Computed values

With r2SCAN, we obtain for the CoNiSi4 (100) surface [Pmmn] (thickness t = 3.8 Å) a workfunction of 4.71 eV.
With r2SCAN+SOC, we obtain for the AlGa3La (100) surface [I4mm] (thickness t = 9.0 Å) an electronic density of states near the Fermi level (within about 0.2 eV) of 0.314 states/eV per atom.
With MACE-MPA-0 (machine-learned potential), we obtain for a Pt_Ir center in CrFe4Ir [F-43m] (1 of 4 replaced) a substitution energy E_sub of -0.24 eV.
Calculations on the CaZn (101) surface [Pm-3m] (thickness t = 10.2 Å) with PBEsol yield a specific surface energy of 0.73 J m⁻².
With revTPSS, we obtain for Y2VAsO8 [I-4m2] an electron effective mass of 2.25 m₀.
With r2SCAN, we obtain for Ga3Ge2RuY3 [P31m] an electronic density of states near the Fermi level (within about 0.4 eV) of 0.293 states/eV per atom.
With PBEsol, we obtain for an As_Sb center (site 2 of 8) in Al3Ga4InSb8 [Cm] (1 of 24 replaced) a computed largest energy gap near the Fermi level of 0.221 eV and a computed electronic gap between occupied and empty levels of 0.221 eV.
Calculations on AsRhTe [P2_1/c] with r2SCAN yield a formation energy of -0.56 eV per atom.
With MACE-MPA-0 (machine-learned potential), we obtain for the Hf5Ru4V (110) surface [P4/mmm] (thickness t = 9.1 Å) a specific surface energy of 2.02 J m⁻².
With r2SCAN+SOC, we obtain for the (010) surface of Ir5Pt [Cmmm] (11.6 Å film) a workfunction of 5.62 eV.
Calculations on the (010) surface of TlF [Pmmn] (4.4 Å film) with HSE06 yield a computed band gap of 4.71 eV.
With vdW-DF2, we obtain for the (100) surface of LaIrGe2Si [I4mm] (6.6 Å film) (remark: doubtful: it includes the strain energy of another functional's geometry) a specific surface energy of 0.69 J m⁻².
Calculations on the Al2MgZn2 (100) surface [I4/mmm] (thickness t = 5.8 Å) with HSEsol (remark: doubtful: it includes the strain energy of another functional's geometry) yield a specific surface energy of 1.15 J m⁻².
With PBEsol, we obtain for ZnGa2Se2S2 [P-42m] a bulk modulus of 52 GPa.
With PBEsol, we obtain for the Ba2CaCu2O6Zn (101) surface [P4/mmm] (thickness t = 11.0 Å) a specific surface energy of 0.73 J m⁻².
Calculations on the Cu5Ni (100) surface [C2/m] (thickness t = 7.5 Å) with r2SCAN yield a specific surface energy of 1.86 J m⁻².
With r2SCAN, we obtain for the GaO4Ta (110) surface [C2/m] (thickness t = 3.6 Å) a computed direct band gap of 4.396 eV.
With r2SCAN, we obtain for the Al3RhRu3Ti (110) surface [P4mm] (thickness t = 8.5 Å) a workfunction of 4.64 eV.
Calculations on CaCu4Ni2 [I4/mmm] with N12 (remark: doubtful: it includes the strain energy of another functional's geometry) yield a formation energy of -0.03 eV per atom.
Calculations on the AlCaIr2Zr (100) surface [I-4m2] (thickness t = 4.2 Å) with LDA (remark: doubtful) yield an electronic density of states near the Fermi level (within about 0.2 eV) of 0.738 states/eV per atom.
Calculations on MgO3Pd [R-3] with r2SCAN yield a computed band gap of 1.95 eV.
Calculations on AsNSr2Zn [P2_1/m] with r2SCAN yield a computed band gap of 1.09 eV.
Calculations on a 2D slab of CoF12Sb2 [P-1] (1 layer thick) with PBEsol+DMFT yield a maximum dynamically screened moment of a d shell in the paramagnetic state of 2.928 μB and a maximum instantaneous local moment of a d shell of 2.941 μB.
With PBEsol, we obtain for La6SbBi5 [C2/m] a computed band gap of 0.00 eV.